Calculated properties

formula; symmetry; system; method; remark; E_form [eV]
PdNi5Se8; I-4m2; neutral Ni vacancy (6-fold site), 28-atom cell, from the pure elements; rVV10; doubtful: it includes the strain energy of another functional's geometry; 1.31
tetragonal WRhPt14; P4/mmm, #123; neutral tungsten on the platinum site (site 4 of 5), 32-atom supercell, elemental reference states; r2SCAN+SOC; doubtful: it includes the strain energy of another functional's geometry; -1.17
monoclinic lutetium pyrosilicate (Lu2Si2O7); P21/c, #14; neutral oxygen vacancy (site 3 of 4), 44-atom supercell, elemental reference states; SevenNet-0+D3(BJ) (machine-learned potential); -; 6.77
triclinic CuIn2Se3Cl; P1, #1; neutral indium vacancy (site 2 of 2), 35-atom supercell, elemental reference states; DFT (LDA); doubtful: it includes the strain energy of another functional's geometry; 2.59
TiMo3Se2Te6; P3m1; neutral Se vacancy (next to 3 Mo), 36-atom cell, from the pure elements; PET-OMAD-S (machine-learned potential); doubtful: it includes the strain energy of another functional's geometry; 3.13
tetragonal Ta3Nb2; I4/mmm, #139; neutral niobium vacancy, Nb-rich case, periodic cell with 25 atoms; GAM; doubtful: it includes the strain energy of another functional's geometry; 4.75
CdHg5STe5; Cm; neutral Te vacancy (site 3 of 5), 36-atom cell, from the pure elements; DFT (LDA); doubtful: it includes the strain energy of another functional's geometry; 2.06
orthorhombic BaCaZnTe3; Cmcm, #63; neutral tellurium vacancy (5-fold site), 36-atom supercell, elemental reference states; hybrid DFT (HSE06); -; 2.75
tetragonal Nb4ZnSi; P4/mcc, #124; neutral zinc on the silicon site, 24-atom supercell, elemental reference states; DFT-PBEsol; -; 1.97
rhombohedral Fe5Al2; R-3m, #166; neutral aluminum vacancy, Fe-rich case, periodic cell with 28 atoms; DFT-PBEsol; -; 1.91
TaWS3Se; -; neutral tungsten vacancy in a sheet, 36-atom supercell, elemental reference states; DFT (r2SCAN); -; 5.27
TiAl; P3m1; neutral Al vacancy (site 2 of 5), 40-atom cell, Al-rich; DFT-PBEsol; -; 1.12
RbK4CuSb2; R-3m; neutral Rb vacancy, 32-atom cell, from the pure elements; r2SCAN+rVV10; -; 1.05
tetragonal Sr2Ag4ZnSn3; P-4m2, #115; neutral silver vacancy (site 2 of 3), 30-atom supercell, elemental reference states; DFT-PBEsol; -; 0.73
Rh3Bi2S2; R-3m; neutral Bi vacancy (6-fold site), 28-atom cell, from the pure elements; WC; doubtful: it includes the strain energy of another functional's geometry; 2.35
SrMgCu10; Pmmm; neutral Cu vacancy (site 5 of 5), 24-atom cell, from the pure elements; DFT-PBEsol; -; 1.19